Computed values

1. WMo2S6, free-standing 2D crystal, biaxial strain ε∥ = +1.5%: DFT-r2SCAN reciprocal of the direction-averaged inverse hole effective mass 2.334 mₑ, E_strain 7.225 meV atom⁻¹, mean in-plane 2D stress (positive = tensile) 2.560 N/m